Simulation summary

hexagonal lanthanum tribromide, neutral bromine vacancy (V_{Br}), 24-atom cell
functional: HSE12s
theoretical maximum gap around the Fermi energy: 3.717 eV
theoretical HOMO-LUMO energy gap ΔEHL: 0.805 eV
net spin magnetisation per cell: 1 μB
maximum local spin moment: 0.152 μB
observed: undoped LaBr3 (P63/m): band gap = 5.3 eV

wurtzite cadmium monosulfide, iridium substitutional on cadmium (Ir_{Cd}), 1 in 18
functional: HSE06 hybrid DFT
theoretical maximum gap around the Fermi energy: 1.364 eV
theoretical HOMO-LUMO energy gap ΔEHL: 1.364 eV
net spin magnetisation per cell: 3 μB
maximum local spin moment: 1.882 μB
observed: undoped CdS (P63mc): band gap = 2.4 eV (295 K)

HfGe3O8 (P2/m)
functional: HSE06 hybrid DFT
theoretical maximum gap around the Fermi energy: 3.435 eV
theoretical HOMO-LUMO energy gap ΔEHL: 3.435 eV

Sr3Sn2O7 (Cmcm), S substituting for O (site 2 of 4), 1 in 14
functional: GLLB-SC
theoretical maximum gap around the Fermi energy: 2.995 eV
theoretical HOMO-LUMO energy gap ΔEHL: 2.995 eV

3R β-CuCNS (R3m), Co substituting for Cu, 12.5% Co
functional: SOGGA
remark: doubtful
theoretical maximum gap around the Fermi energy: 1.307 eV
observed: CuCNS (β, R3m): optical gap = 3.6 eV (p-type, absorption edge at 345 nm, diffuse reflectance)

cubic indium mononitride, gallium substitutional on indium (Ga_{In}), 1 in 16
functional: PBEsol0
theoretical maximum gap around the Fermi energy: 1.172 eV
theoretical HOMO-LUMO energy gap ΔEHL: 1.172 eV
observed: undoped InN (zincblende, F-43m): band gap = 0.61 eV (direct)

kurgantaite SrCaH₂B₅O₁₀Cl
functional: SCAN0
theoretical maximum gap around the Fermi energy: 8.220 eV
theoretical HOMO-LUMO energy gap ΔEHL: 8.220 eV

ZnReF6 (R-3), Ag substituting for Zn, 1 in 4
functional: HSE06 hybrid DFT
theoretical maximum gap around the Fermi energy: 2.765 eV
theoretical HOMO-LUMO energy gap ΔEHL: 0.000 eV
net spin magnetisation per cell: 11 μB
maximum local spin moment: 1.823 μB